Calculated properties

Formula & Symmetry & Functional & Result & measured \\
\hline
SrBi & #194 & DFT-r2SCAN & calculated density 6.19 g/cm³; formation energy with respect to competing phases -11 meV atom⁻¹; cohesive energy of the solid 3.06 eV/atom; D(EF) 0.29 per eV per atom & - \\
calcium hydride (CaH2) & #194 & HSE06+D3 & calculated density 1.90 g/cm³; formation energy with respect to competing phases 277 meV atom⁻¹ & CaH2 (distorted PbCl2 type, Pnma): density = 1.9 g/cm³ \\
Bi3SBr3 & C2/m & r²SCAN+rVV10 & calculated density 6.65 g/cm³; formation energy with respect to competing phases 25 meV atom⁻¹; cohesive energy of the solid 2.73 eV/atom & - \\
PbW2O7 & #42 & DFT-r2SCAN & calculated density 8.80 g/cm³; cohesive energy of the solid 5.90 eV/atom & - \\
niobium pentoxide (Nb2O5) & #55 & DFT-r2SCAN & calculated density 5.12 g/cm³; cohesive energy of the solid 6.72 eV/atom & Nb2O5 (phase not stated): density = 4.548 g/cm³ (293 K), cohesive energy = 6.79 eV per atom \\
TlGaSe2 & I4/mcm & DFT-r2SCAN & calculated density 6.72 g/cm³; formation energy with respect to competing phases 13 meV atom⁻¹; cohesive energy of the solid 3.18 eV/atom & density = 6.72 g/cm³ (TlSe type, high-pressure form II, directly measured density) \\
Au2CuAl & Fm-3m & DFT-r2SCAN & calculated density 13.31 g/cm³; formation energy with respect to competing phases -2 meV atom⁻¹; cohesive energy of the solid 3.84 eV/atom; D(EF) 0.25 per eV per atom & - \\
LaAuBi2 & #129 & DFT-r2SCAN & calculated density 11.12 g/cm³; formation energy with respect to competing phases 63 meV atom⁻¹; cohesive energy of the solid 3.69 eV/atom; D(EF) 0.33 per eV per atom & - \\
NaIrP2O7 & P-31c & DFT-r2SCAN & calculated density 4.71 g/cm³; formation energy with respect to competing phases 56 meV atom⁻¹; cohesive energy of the solid 5.11 eV/atom & - \\
Sr3Ir(CN)3 & #176 & DFT-r2SCAN & calculated density 4.78 g/cm³; formation energy with respect to competing phases -79 meV atom⁻¹; cohesive energy of the solid 5.75 eV/atom & - \\
La5AcIn2 & #139 & DFT-r2SCAN & calculated density 7.10 g/cm³; formation energy with respect to competing phases 27 meV atom⁻¹; cohesive energy of the solid 3.85 eV/atom; D(EF) 1.62 per eV per atom & - \\
Li3Ag2B2 & #166 & r²SCAN+rVV10 & calculated density 4.75 g/cm³; cohesive energy of the solid 3.53 eV/atom; D(EF) 0.227 per eV per atom & - \\